Calculated properties

Q: What does SCAN give for Ba₂MnNiO₆ (P4/mmm, No. 123)?
A: The density of states within about 0.2 eV of the Fermi level is 0.701 states/eV per atom, the spin polarisation near the Fermi level is -67.54 % and the largest spin moment on one atom is 2.613 μB.

Q: What does DFT-PBEsol give for Sn2GeSi (R3m) (at 1.5 GPa)?
A: The change in volume is -2.469 %.

Task: estimate the DFT-PBE result for Tl₆VNbO₈ (Amm2, No. 38).
Answer: energy of formation -1.56 eV per atom

Q: What does DFT-r2SCAN give for RuNi (P4/mmm, No. 123) (strained +3% in shear between [001] and [100])?
A: The density of states within about 0.2 eV of the Fermi level is 1.220 states/eV per atom, the mean Fermi velocity is 4.086 10⁵ m/s, the energy relative to the unstrained cell is 6.383 meV/atom and the shear stress is 5.689 GPa.

Task: estimate the DFT-PBE result for ordered Si₀.₅Sn₀.₅ (P3m1, No. 156) (remark: without LO-TO splitting).
Answer: top optical phonon 435 cm⁻¹

Task: estimate the DFT-r2SCAN result for MnS2 (Pa-3).
Answer: density of states within about 0.4 eV of the Fermi level 0.310 states/eV per atom, spin polarisation near the Fermi level -95.82 % and largest spin moment on one atom 1.151 μB
As measured, MnS2 (pyrite, Pa-3) has an ordered moment of 5 μB (for Mn).

Task: estimate the DFT-r2SCAN result for Ta3As5 (P4/mmm).
Answer: volume 17.0 Å³ per atom

Q: What does MACE-MPA-0 (machine-learned potential) give for BaCaSn2O6 (P4/mmm)?
A: The elastic constant C44 is 69.53 GPa.

Q: What does MACE-MPA-0+D3(BJ) (machine-learned potential) give for Ce₂ZrO₆ (P3̄m1, No. 164)?
A: The energy of formation is -3.62 eV per atom.

Task: estimate the EAM (force field) result for PtNiCu₂ (C2/m, No. 12) (at 1.5 gigapascals).
Answer: volume 11.6 Å³ per atom

Task: estimate the DFT-PBEsol result for NaNbO₃ (R3m, No. 160) (+1.6% strain applied along the [0001] axis).
Answer: mean electron mass 0.74 electron masses

Q: What does PET-OMAD-S (machine-learned potential) give for ScNbS₃ (R3̄, No. 148)?
A: The volume is 19.2 Å³ per atom.

Q: What does DFT-PBE give for an isolated sheet of HfVSe₂Te₂ (ε_xx = +2%, other strain components zero, x ∥ shortest lattice vector)?
A: The net moment is 0.23 μB per atom.

Q: What does DFT-PBEsol give for a sheet of W2Se3Te?
A: The lattice constant a is 3.324 Å, the lattice constant b is 5.745 Å, the mean distance to the nearest neighbour is 2.553 Å, the height between the outermost atoms is 3.555 Å, the shortest distance from W to its first shell of neighbours is 2.519 Å and the longest distance from W to its first shell of neighbours is 2.701 Å.

Task: estimate the DFT-PBE result for ordered Sn₀.₂₅Si₀.₇₅ (P3m1, No. 156).
Answer: lowest optical phonon at the zone centre (negative if imaginary) 70.42 cm⁻¹

Task: estimate the DFT-PBE result for CaF2-type NiSi₂.
Answer: lowest optical phonon at the zone centre (negative if imaginary) 297.1 cm⁻¹